tetragonal Al3Zn4CuLa2 [P-4m2]
functional: r2SCAN-L
electronic DOS in a window of about ±0.4 eV centered on the Fermi energy: 0.480 states/eV per atom

MgAgCl3 [R-3]
functional: PBEsol
formation energy: -1.32 eV/atom

monoclinic Tl2NaKO2 [Cm]
functional: r2SCAN+D3(BJ)-ATM
harmonic mean of the directional hole effective masses: 1.451 m_0

M-type lutetium tantalate [C2/c], point defect Pt_Ta, 1-in-4 replacement
functional: r2SCAN
total magnetic moment per cell: 1 μ_B
maximum atom-resolved spin moment: 0.397 μ_B

trigonal ZnCd2MgSe4 [P3m1], point defect P_Se (next to 3 Mg and 1 Zn), 1-in-16 replacement
functional: r2SCAN+D3(BJ)
remark: doubtful: the moment doesn't fit the electron count, so bands are partly filled on this k-mesh
total magnetic moment per cell: 0.800 μ_B
maximum atom-resolved spin moment: 0.227 μ_B

hexagonal IrMg3Ca2 [P63/mmc]
functional: mBEEF
remark: doubtful: it includes the strain energy of another functional's geometry
formation energy: -0.19 eV/atom

monoclinic Al2In3N3P2 [Cm], (010) face, 7.2 Å thick film
functional: PET-MAD-S 1.6 (machine-learned potential)
surface energy: 0.88 J m-2

CdMgHg2S3Se [Pm]
functional: PBEsol
formation energy: -0.57 eV/atom

TiMnGaC [P63mc]
functional: PBEsol+DMFT
highest long-lived on-site d-electron moment in the paramagnetic (PM) phase: 0.591 μ_B
maximum short-time (τ = 0) d-shell moment: 2.026 μ_B

trigonal In2AgAuNi [P3m1], point defect Ag_In^{×} (next to 3 Ag, 3 Au, 3 In and 2 Ni), vs. pure elements, 30 atoms/cell
functional: r2SCAN+SOC
remark: doubtful: it includes the strain energy of another functional's geometry
formation energy E_f: 0.58 eV

Y7Au2Te2 [Imm2], Al substituting for Au, 1 in 6
functional: HSE06
substitution energy: 1.06 eV

rutile nickel(II) fluoride [P42/mnm]
functional: PBEsol+DMFT
highest long-lived on-site d-electron moment in the paramagnetic (PM) phase: 1.933 μ_B
maximum short-time (τ = 0) d-shell moment: 1.950 μ_B

YMn6Ge6 [P6/mmm], (10-11) surface, 11.6 Å film
functional: r2SCAN
net magnetization: 1.34 μ_B/atom

NbVW2 [F-43m]
functional: PBEsol
bulk modulus: 256 GPa

orthorhombic In4ZnCa [Cmcm], (110) face, 8.6 Å thick film
functional: PBEsol
remark: doubtful
electronic DOS in a window of about ±0.2 eV centered on the Fermi energy: 0.408 states/eV per atom

hexagonal calcium fluoride (CaF2) [P-62m], point defect V_Ca^{×} (site 2 of 2), supercell of 27 atoms
functional: r2SCAN+D3(BJ)
total magnetic moment per cell: 2 μ_B
maximum atom-resolved spin moment: 0.316 μ_B

stannite-type ZnCu2GeTe4, point defect Mg_Cu, 1-in-8 replacement
functional: rMS-RPBEl
remark: doubtful: it includes the strain energy of another functional's geometry
substitution energy: -0.99 eV

triclinic BiIn10Au4 [P-1], point defect V_Au^{×} (site 1 of 2), vs. pure elements, 30 atoms/cell
functional: PET-OMat-S (machine-learned potential)
formation energy E_f: 1.04 eV

tetragonal AuPd5As [P4/mmm], point defect In_Pd (11-fold site), 1-in-20 replacement
functional: HSE06
electronic DOS in a window of about ±0.4 eV centered on the Fermi energy: 0.344 states/eV per atom

Mn2Ga2Sn, (0001) film, about 15 Å thick (on the ordered crystal's own axes), with Pb for the outermost Ga
functional: rev-vdW-DF2
electronic DOS in a window of about ±0.2 eV centered on the Fermi energy: 0.734 states/eV per atom
spin polarization near the Fermi level: -26.92 %
maximum atom-resolved spin moment: 2.596 μ_B

monoclinic Rb4TeSSe4 [Cm]
functional: MACE-MPA-0 (machine-learned potential)
formation energy: -0.80 eV/atom

Ge3S2Se4, free-standing 2D crystal
functional: PBEsol
remark: doubtful: the k-mesh, or the interpolation on it, may be too coarse
lattice constant a: 3.444 angstrom
b-axis length: 9.386 angstrom
mean nearest-neighbor separation: 2.465 angstrom
vertical height h between the lowest and highest atoms: 3.116 angstrom
mean interatomic distance between germanium and its 6 nearest neighbouring atoms: 2.505 angstrom

tetragonal Mn2CuS4 [I41/amd], point defect Co_Mn, 1-in-8 replacement
functional: r2SCAN
lattice constant a: 6.944 angstrom
c lattice constant: 9.834 angstrom
doped-site bond distance d_avg, averaged over the 6 nearest neighbours: 2.299 angstrom
relative change in volume per atom: -2.095 %

L12 PtFe3 [Pm-3m], point defect Zn_Pt, 1-in-8 replacement
functional: PBEsol
electronic DOS in a window of about ±0.4 eV centered on the Fermi energy: 1.212 states/eV per atom
spin polarization near the Fermi level: -26.08 %
total magnetic moment per cell: 63.39 μ_B
maximum atom-resolved spin moment: 2.583 μ_B

La2MgP2, (100) surface slab, ~12 Å thick, indexed on the ordered crystal's axes, outermost La replaced by Sc
functional: r2SCAN
electronic DOS in a window of about ±0.2 eV centered on the Fermi energy: 0.520 states/eV per atom

full-Heusler AlFeCo2, point defect Cd_Al, 1-in-8 replacement
functional: HSE06
maximum atom-resolved spin moment: 3.224 μ_B

cubic CuNi4Ti [F-43m], point defect Mo_Ti, 1-in-4 replacement
functional: r2SCAN
lattice constant a: 6.522 angstrom
doped-site bond distance d_avg, averaged over the 16 nearest neighbours: 2.727 angstrom
relative change in volume per atom: -0.245 %

monoclinic TiZrN [C2/m], (010) face, 4.7 Å thick film
functional: HSE06
calculated energy gap: 0.00 eV

Al2Rh3W, (101) surface slab, thickness ≈ 11 Å, indexed as {301} in the underlying tetragonal cell, Co substituted for the outermost Al
functional: PBEsol
work function Φ: 4.42 eV

tetragonal Al2GeS [I-42d]
functional: r2SCAN
harmonic mean of the directional hole effective masses: 0.553 m_0

monoclinic Al3GaP2Sb2 [Cm], (010) face, 6.2 Å thick film
functional: r2SCAN
calculated energy gap: 0.55 eV

monoclinic Ir5Mo [C2/m]
functional: r2SCAN+SOC
electronic DOS in a window of about ±0.2 eV centered on the Fermi energy: 0.682 states/eV per atom